{"compound": "Cr2Sc2Ge2C", "space_group": "C2/m", "method": "r²SCAN", "states at the Fermi level per eV per atom of its element (Sc 3d)": 0.46, "states at the Fermi level per eV per atom of its element (Cr 3d)": 0.64, "states at the Fermi level per eV per atom of its element (Ge 4s)": 0.015, "states at the Fermi level per eV per atom of its element (Ge 4p)": 0.11, "states at the Fermi level per eV per atom of its element (C 2p)": 0.069}
{"compound": "MgAg2TeS4", "space_group": "Imma", "method": "r²SCAN", "states at the Fermi level per eV per atom of its element (Ag 4d)": 0.021, "states at the Fermi level per eV per atom of its element (Te 5s)": 0.023, "states at the Fermi level per eV per atom of its element (Te 5p)": 0.10, "states at the Fermi level per eV per atom of its element (S 3p)": 0.053}
{"compound": "TcGaCa2O6", "space_group": "P21/c", "method": "r²SCAN", "states at the Fermi level per eV per atom of its element (Ca 3d)": 0.025, "states at the Fermi level per eV per atom of its element (Ga 4s)": 0.019, "states at the Fermi level per eV per atom of its element (Ga 4p)": 0.012, "states at the Fermi level per eV per atom of its element (Tc 4d)": 1.06, "states at the Fermi level per eV per atom of its element (O 2p)": 0.14}
{"compound": "Ni2SrAs2", "space_group": "I4/mmm", "method": "r²SCAN", "states at the Fermi level per eV per atom of its element (Sr 4d)": 0.39, "states at the Fermi level per eV per atom of its element (Ni 3d)": 0.78, "states at the Fermi level per eV per atom of its element (As 4s)": 0.032, "states at the Fermi level per eV per atom of its element (As 4p)": 0.49}
{"compound": "RhMoW", "space_group": "I4mm", "method": "r²SCAN", "states at the Fermi level per eV per atom of its element (W 5d)": 0.33, "states at the Fermi level per eV per atom of its element (Mo 4d)": 0.39, "states at the Fermi level per eV per atom of its element (Rh 4d)": 0.26}
{"compound": "La8P3SeS4", "space_group": "R-3m", "method": "r2SCAN+rVV10", "states at the Fermi level per eV per atom of its element (La 5d)": 0.50, "states at the Fermi level per eV per atom of its element (La 4f)": 0.094, "states at the Fermi level per eV per atom of its element (P 3p)": 0.059, "states at the Fermi level per eV per atom of its element (Se 4p)": 0.052, "states at the Fermi level per eV per atom of its element (S 3p)": 0.047}
{"compound": "BaPt2Al3", "space_group": "C2/m", "method": "r²SCAN", "states at the Fermi level per eV per atom of its element (Ba 5d)": 0.43, "states at the Fermi level per eV per atom of its element (Pt 5d)": 0.18, "states at the Fermi level per eV per atom of its element (Al 3p)": 0.33}
{"compound": "Pd4Y3", "space_group": "R-3", "method": "r²SCAN", "states at the Fermi level per eV per atom of its element (Y 4d)": 0.51, "states at the Fermi level per eV per atom of its element (Pd 4d)": 0.084}
{"compound": "AlWB4", "space_group": "Immm", "method": "r²SCAN", "states at the Fermi level per eV per atom of its element (W 5d)": 1.09, "states at the Fermi level per eV per atom of its element (Al 3p)": 0.056, "states at the Fermi level per eV per atom of its element (B 2p)": 0.11}
{"compound": "Al3GaCu6", "space_group": "P21/m", "method": "r²SCAN", "states at the Fermi level per eV per atom of its element (Cu 3d)": 0.076, "states at the Fermi level per eV per atom of its element (Ga 4s)": 0.066, "states at the Fermi level per eV per atom of its element (Ga 4p)": 0.31, "states at the Fermi level per eV per atom of its element (Al 3p)": 0.26}
{"compound": "AuNb2Se4", "space_group": "P3m1", "method": "r2SCAN+rVV10", "states at the Fermi level per eV per atom of its element (Au 5d)": 0.054, "states at the Fermi level per eV per atom of its element (Nb 4d)": 1.24, "states at the Fermi level per eV per atom of its element (Se 4p)": 0.17}
{"compound": "Ru3Mg2La5", "space_group": "I213", "method": "r²SCAN", "states at the Fermi level per eV per atom of its element (La 5d)": 0.42, "states at the Fermi level per eV per atom of its element (La 4f)": 0.044, "states at the Fermi level per eV per atom of its element (Ru 4d)": 0.24}
{"compound": "LaZnGa3", "space_group": "I4mm", "method": "r²SCAN", "states at the Fermi level per eV per atom of its element (La 5d)": 0.30, "states at the Fermi level per eV per atom of its element (La 4f)": 0.11, "states at the Fermi level per eV per atom of its element (Zn 3d)": 0.009, "states at the Fermi level per eV per atom of its element (Ga 4s)": 0.046, "states at the Fermi level per eV per atom of its element (Ga 4p)": 0.20}
{"compound": "In12MgCa3", "space_group": "P4/mmm", "method": "r²SCAN", "states at the Fermi level per eV per atom of its element (Ca 3d)": 0.38, "states at the Fermi level per eV per atom of its element (In 5s)": 0.094, "states at the Fermi level per eV per atom of its element (In 5p)": 0.30}
{"compound": "Ir2ZrMg2", "space_group": "Cmmm", "method": "r²SCAN", "states at the Fermi level per eV per atom of its element (Zr 4d)": 0.36, "states at the Fermi level per eV per atom of its element (Ir 5d)": 0.26}
{"compound": "AuPtPdY", "space_group": "Pmmm", "method": "r²SCAN", "states at the Fermi level per eV per atom of its element (Y 4d)": 0.090, "states at the Fermi level per eV per atom of its element (Pd 4d)": 0.14, "states at the Fermi level per eV per atom of its element (Pt 5d)": 0.052, "states at the Fermi level per eV per atom of its element (Au 5d)": 0.026}